Q: What does ωB97M-V//ωB97X-D3(BJ) give for gaseous Rh(PF3)2 (name: bis(trifluorophosphine)rhodium) (remark: spin-contaminated)?
A: The Rh 4d character of the vertically ionized orbital is 51 %, the P 3s character of the vertically ionized orbital is 19 %, the P 3p character of the vertically ionized orbital is 15 %, the F 2p character of the vertically ionized orbital is 8 %, the contribution from outside the free atoms' occupied shells to the orbital emptied by vertical ionisation is 7 % and the rms radius of the hole orbital for vertical ionization is 1.7 Å.

Task: estimate the optB88-vdW on rev-vdW-DF2 geometries result for an ordered monolayer of the aminosilane C16H34F3NSi (O-H* + R-SiMe2(NMe2) → O-SiMe2R* + HNMe2, R = 12,12,12-trifluorododecyl) on α-quartz SiO2(0001) with 9.7 geminal silanols per nm² (3.25 molecules per nm², 2 per cell) (remark: this kind of calculation missed its lab check; such changes were mostly too negative).
Answer: ΔΦ (vacuum level shift, no band bending) 0.27 eV

Task: estimate the r2SCAN+rVV10 result for Si0.5Ge0.5(100)-(2×1), with one H on each dimer atom, after replacing 4.9 H per nm² by Cl (1.23 nm² cell) (remark: one random arrangement of the alloy).
Answer: mean Bader charge before modification of surface Ge bonded to 1 Cl of the added atoms 0.19 e, mean Bader charge of surface Ge bonded to 1 added Cl, after modification 0.38 e, mean length of the intact back bonds to Ge, Si before the modification (surface Ge bonded to 1 Cl of the added atoms) 2.439 Å and mean length of the intact back bonds to Ge, Si after the modification (surface Ge bonded to 1 Cl of the added atoms) 2.446 Å

Q: What does GGA-PBEsol give for Ti-doped t-HfO2 (P42/nmc, 12.5% Ti on cation sites) (clamped to the polar phase's (001) plane at 0% biaxial strain, in its own lowest orientation, one quasi-random Hf28Ti4O64 cell) (remark: not checked against measurements; the tetragonal cell is distorted, and is tetragonal only on average)?
A: The average ion-clamped dielectric constant ε_∞ is 5.32.

Task: estimate the LAK with a full core hole on r2SCAN geometries result for an O atom (neighbours Ga at 1.83 Å (which has 4 O), Zn at 1.91 Å (5 O), In at 2.14 Å (5 O)) in a-InGaZnO4 cooled at a rate of 3 × 10¹² K/s (defect-free, quenched sample 1, 1 eV broadening, energy scale calibrated to ZnO's measured peak) (remark: not checked against measurements; a learned potential made the glass).
Answer: O K-edge peak absorption cross section (single peak) 1.18 Mb

Task: estimate the binary-encounter-Bethe (BEB) theory on Hartree-Fock orbitals with an ωB97M-V threshold result for gaseous BCl2(PH3) (name: dichloro(phosphine)boron) (remark: not checked against measurements).
Answer: total electron-impact ionization cross section at 8 eV 0.323 Å², total electron-impact ionization cross section at 10 eV 0.736 Å², total electron-impact ionization cross section at 12 eV 1.10 Å², total electron-impact ionization cross section at 15 eV 2.52 Å², total electron-impact ionization cross section at 20 eV 5.54 Å² and total electron-impact ionization cross section at 30 eV 9.61 Å²

Q: What does ωB97M-V//r2SCAN+rVV10 give for HfCl4 adsorbed on a full inhibitor layer of butylphosphonic acid (bound by BuPO3H2 + OH* → PC4H10O3* + H2O; 5.4 per nm²) on a-Al2O3 with an OH site density of 7.2 sites/nm² (1.11 nm² cell) (remark: not checked against measurements; one patch of a glass that a learned potential made; the reference layer relaxed to a lower form; the slab has a lower form)?
A: The energy change on adsorption of the intact molecule (negative if bound) is -0.47 eV.

Q: What does r2SCAN+rVV10 give for SF6 on amorphous HfO2 with 6.7 OH/nm² (coverage 0.84 per nm², intact) (remark: one small patch, and a learned potential made the glass)?
A: The shortest bond length between an F atom of the adsorbate and an Hf atom of the surface is 2.95 Å and the largest adsorption-induced change in S-F bond length is 0.012 Å.

Task: estimate the ωB97M-V without VV10//ωB97X-D3(BJ) result for gaseous SnH3(SH) (name: trihydrido(sulfanyl)tin).
Answer: electric dipole moment 1.45 D

Q: What does rev-vdW-DF2 give for the reaction Ir(acac)(CO)2* + O* → Ir(CH3C(O)CC(CH3)O)(CO)2* + OH* on Ir(111) (acac: acetylacetonate) (remark: this method puts whole depositions too far uphill)?
A: The energy of reaction with all species adsorbed separately is 0.04 eV.

Task: estimate the r2SCAN+rVV10 result for one Sn atom on free-standing nanoporous graphene with a H-terminated one-ring pore (6 C atoms removed, 6 rim atoms each bonded to one H) (where it lands, in a periodic sheet of 72 atoms).
Answer: adatom-side work function 4.02 eV

Q: What does r²SCAN give for P_Ga in corundum-type Ga2O3 (neutral)?
A: The smallest eigenvalue of the on-site force-constant matrix of P is 24.2 eV/Å², the intermediate principal value of the onsite force-constant tensor Φ_ii of the phosphorus atom is 24.3 eV/Å² and the largest eigenvalue of the on-site force-constant matrix of P is 24.3 eV/Å².

Task: estimate the r2SCAN + spin-orbit coupling + Boltzmann transport result for WAlB MAB phase (remark: the same calculation in r2SCAN missed its lab check).
Answer: a-axis phonon-limited resistivity at 673 K 34.4 μΩ cm, electron-phonon resistivity at 673 K along [010] 174 μΩ cm, phonon-limited electrical resistivity along c at 673 K 60.3 μΩ cm and directionally averaged electron-phonon resistivity at 673 K 58.4 μΩ cm

Task: estimate the optB88-vdW//rev-vdW-DF2 result for the loss of one I atom from adsorbed Hf(NH2)I2 to the Hf/N-terminated HfN(100) surface, leaving Hf(NH2)I* and I* (remark: this method puts whole depositions too far uphill; the program warned about an electronic state).
Answer: energy of reaction with all species adsorbed separately -0.09 eV

Task: estimate the r²SCAN result for an O atom (bonded to 3 In; 3.68 Å from the defect) at an O vacancy holding two H (charge +2; as one H on metal and a hydroxyl; the missing O was bonded to 3 In and 1 Zn; nearest metals Zn at 1.8 Å, In at 2.1 Å, In at 2.4 Å, In at 2.4 Å and Ga at 3.8 Å) in a-InGaZnO (In:Ga:Zn = 2:1:1) (remark: not checked against measurements; a learned potential made the glass; without the cell's charged background, about 0.2 eV higher per unit of positive charge; with the core hole its sign may differ).
Answer: initial-state ΔBE(O 1s) vs. the O mean in the defect-free film -0.07 eV and initial-state ΔBE(O 1s) vs. the same atom without the defect 0.26 eV

Task: estimate the HSE06 at r2SCAN's lattice result for the O_C-H_i associate in 4H-SiC (4H polytype, charge +1, C1 symmetry) (remark: the structure may be metastable in r2SCAN).
Answer: length of the shortest H–Si bond at the defect center 1.482 Å and average O–Si bond length over 2 bonds to the defect O 1.770 Å

Task: estimate the r²SCAN result for Pd segregated at the Σ5 (310)[001] symmetric tilt grain boundary in fcc Cu (one solute atom per 0.81 nm²) (remark: not checked against measurements).
Answer: segregation energy to the free surface, referenced to a substitutional solute in bulk Cu, most favourable site on either fracture surface (negative favours segregation) -0.12 eV

Task: estimate the B3LYP-D4/C-PCM with no outer waters result for the uncharged aqueous species [Ni(C4H2O4)(H2O)5] (octahedral, triplet, ligand bound by 1 carboxyl O; ligand, in any protonation state: maleate).
Answer: O–H bond length for the most positively charged H 0.971 Å, zero-point energy (ZPE) 485.0 kJ mol⁻¹ and nickel coordination number (CN) 6

Q: What does r²SCAN give for the Bi_Si-N_i associate in diamond cubic Si (No. 227) (charge 0, Cs symmetry, atom: the defect's N, with 3 Si as neighbours)?
A: The largest wavenumber from the one-atom partial Hessian (rest of the lattice frozen) is 926 cm⁻¹, the single-atom vibrational frequency along the axis of intermediate stiffness with all other atoms frozen is 578 cm⁻¹ and the Einstein wavenumber along the softest principal axis (all other atoms fixed) is 245 cm⁻¹.

Q: What does r2SCAN+rVV10 give for the reaction Ga(CH3)3(g) → Ga(CH3)2* + CH3* (dissociative adsorption; Ga(CH3)2 goes to the N atom and CH3 to the In atom) at two bonded surface atoms (bare In and bare N) on clean InN(10-10) (1.61 nm² cell)?
A: The zero-point vibrational contribution to the activation energy out of the adsorbed precursor state is -0.03 eV, the ΔZPE of the transition state relative to the separated reactants is 0.02 eV, the ΔE_ZPE of adsorption, prior to reaction is 0.04 eV and the zero-point energy correction to the reaction energy from the separated reactants to the product is 0.06 eV.

Task: estimate the CCSD(T)//ωB97X-D3(BJ) result for gaseous SiCpCl (name: chloro(cyclopentadienyl)silicon) (remark: not checked against measurements).
Answer: IP_vert 9.02 eV, adiabatic ionization energy 8.15 eV, EA_ad (rearranged anion structure) 0.55 eV and anion VDE (rearranged anion structure) 1.29 eV

Q: What does HSE06 + transition-state theory with a kT/h prefactor give for a Si3≡Si• dangling bond near the HfO2/Si(001) interface (0.6 Å into the Si from interface 1, the upper (001) face of Si against HfO2, total charge +1, reaction: among the atoms of Si-H + H on an anion, a step that breaks Si-H and O-H and forms Si-H and O-H) (remark: one path at one site in one model; a more direct path may be much lower; the end differs between HSE06 and r2SCAN; this method missed its lab check)?
A: The log10 k_−1 (k_−1 in s⁻¹, reverse step, ZPE-corrected) at 125 °C is -5.4 and the log10 k_−1 (k_−1 in s⁻¹, reverse step, ZPE-corrected) at 400 °C is 2.3.

Task: estimate the r²SCAN result for a Ga atom (bonded to 5 O; 3.74 Å from the defect) at an O vacancy holding two H (charge +2; as one H on metal and a hydroxyl; the missing O was bonded to 3 In and 1 Ga; nearest metals In at 2.1 Å, Ga at 2.1 Å, In at 2.4 Å, In at 2.6 Å and In at 3.3 Å) in amorphous indium-gallium oxide (2:1 In:Ga) (remark: not checked against measurements; a learned potential made the glass; without the cell's charged background, about 0.2 eV higher per unit of positive charge; with the core hole its sign may differ).
Answer: initial-state ΔBE(Ga 1s) vs. the Ga mean in the defect-free film -0.01 eV and initial-state ΔBE(Ga 1s) vs. the same atom without the defect 0.19 eV

Task: estimate the ωB97X-D3(BJ) result for gaseous GaMe2(SiMe3) (name: dimethyl(trimethylsilyl)gallium).
Answer: zero-point energy 4.979 eV